Formula & System & Functional & Minimum Mn-Mo distance [angstrom] & Shortest Mn-Mn contact [angstrom] & Bader charge on the manganese solute [e] & Increase in normal expansion over the pure, solute-free grain boundary [angstrom] \\
\hline
Mn-doped Σ5 (310)[001] symmetric tilt grain boundary in bcc Mo & substituting for Mo, 6.37 solute atoms per nm² & r2SCAN & 2.47 & 3.15 & 0.08 & -0.15 \\